Simulation summary

| Crystal | Space group | Case | Method | Result |
|---|---|---|---|---|
| Zr$_{2}$Sn$_{3}$S$_{3}$Se$_{7}$ | Cm | free-standing 2D crystal, 2 layers | DFT-LDA | density of states within about 0.2 eV of the Fermi level 0.187 states/eV per atom |
| Mo$_{2}$V$_{3}$Co | R$\bar{3}$m | - | r2SCAN meta-GGA | volume 13.5 Å³/atom |